## monoclinic VAuGa (P2_1/m)
r2SCAN results
unsigned on-site spin magnetic moment (V, w/ SOC): 1.81 Bohr magnetons

## trigonal Cs3NaPu2O9 (P-3m1)
r2SCAN results
unsigned on-site spin magnetic moment (Pu, w/ SOC): 1.12 Bohr magnetons

## monoclinic Zr2NbTe6 (C2/m)
r²SCAN+rVV10 results
unsigned on-site spin magnetic moment (Nb, w/ SOC): 0.41 Bohr magnetons

## monoclinic NiTeO4 (P2/m)
r²SCAN+U+rVV10 results
unsigned on-site spin magnetic moment (Ni, w/ SOC): 1.69 Bohr magnetons

## tetragonal FeRh6Pt (P4/mmm)
r2SCAN results
unsigned on-site spin magnetic moment (Fe, w/ SOC): 3.38 Bohr magnetons

## monoclinic PuP4O12 (C2/m)
r²SCAN+U results
unsigned on-site spin magnetic moment (Pu, w/ SOC): 3.45 Bohr magnetons
total spin mag. moment incl. SO coupling: 3.84 μB per formula unit

## AgAuF5 (C2/c)
r²SCAN+rVV10 results
unsigned on-site spin magnetic moment (Ag, w/ SOC): 0.43 Bohr magnetons

## Ce4Sb3 (I-43d)
r²SCAN+rVV10 results
unsigned on-site spin magnetic moment (Ce, w/ SOC): 1.31 Bohr magnetons
total spin mag. moment incl. SO coupling: 6.90 μB per formula unit

## trigonal RbNaNpCl6 (P-31c)
r²SCAN+U results
unsigned on-site spin magnetic moment (Np, w/ SOC): 2.73 Bohr magnetons
total spin mag. moment incl. SO coupling: 2.87 μB per formula unit

## monoclinic MnPdSb4 (P2/m)
r2SCAN results
unsigned on-site spin magnetic moment (Mn, w/ SOC): 3.45 Bohr magnetons

## tetragonal NbV2Pt9 (P4/mmm)
r2SCAN results
unsigned on-site spin magnetic moment (V, w/ SOC): 1.85 Bohr magnetons
total spin mag. moment incl. SO coupling: 3.60 μB per formula unit

## monoclinic Fe2Ta2O7 (C2/m)
r²SCAN+U results
unsigned on-site spin magnetic moment (Fe, w/ SOC): 3.46 Bohr magnetons

## monoclinic TlMgVBr6 (C2)
r²SCAN+U+rVV10 results
unsigned on-site spin magnetic moment (V, w/ SOC): 1.86 Bohr magnetons
total spin mag. moment incl. SO coupling: 2.00 μB per formula unit

## monoclinic PaTiO4 (P2/c)
r2SCAN results
unsigned on-site spin magnetic moment (Ti, w/ SOC): 0.46 Bohr magnetons

## Sc2Hf3Fe2 (C2/m)
r2SCAN results
unsigned on-site spin magnetic moment (Fe, w/ SOC): 1.33 Bohr magnetons

## tetragonal TiHg2Cd (P4/mmm)
r2SCAN results
unsigned on-site spin magnetic moment (Ti, w/ SOC): 1.28 Bohr magnetons
total spin mag. moment incl. SO coupling: 1.55 μB per formula unit

## Y2FePt3Si4 (P-4m2)
r2SCAN results
unsigned on-site spin magnetic moment (Fe, w/ SOC): 2.21 Bohr magnetons

## trigonal HfNi2P2 (P-3m1)
r2SCAN results
unsigned on-site spin magnetic moment (Ni, w/ SOC): 0.28 Bohr magnetons

## tetragonal FePtO4 (I4_1md)
r²SCAN+U results
unsigned on-site spin magnetic moment (Fe, w/ SOC): 3.90 Bohr magnetons
unsigned on-site spin magnetic moment (Pt, w/ SOC): 0.26 Bohr magnetons
total spin mag. moment incl. SO coupling: 0.86 μB per formula unit

## cubic Rb4CaPu3O12 (Im-3m)
r²SCAN+U results
unsigned on-site spin magnetic moment (Pu, w/ SOC): 1.80 Bohr magnetons
total spin mag. moment incl. SO coupling: 5.65 μB per formula unit

## monoclinic Cs2Cu2PuO6 (C2/m)
r²SCAN+U results
unsigned on-site spin magnetic moment (Cu, w/ SOC): 0.36 Bohr magnetons
unsigned on-site spin magnetic moment (Pu, w/ SOC): 1.33 Bohr magnetons
unsigned on-site spin magnetic moment (O, w/ SOC): 0.14 Bohr magnetons

## rhombohedral CsPb2PuO6 (R3)
r²SCAN+U results
unsigned on-site spin magnetic moment (Pu, w/ SOC): 1.18 Bohr magnetons

## monoclinic CuNiFeTe3 (P2_1/m)
r²SCAN+rVV10 results
unsigned on-site spin magnetic moment (Ni, w/ SOC): 0.25 Bohr magnetons
unsigned on-site spin magnetic moment (Fe, w/ SOC): 3.22 Bohr magnetons

## BaOsTeO6 (P312)
r2SCAN results
unsigned on-site spin magnetic moment (Os, w/ SOC): 0.99 Bohr magnetons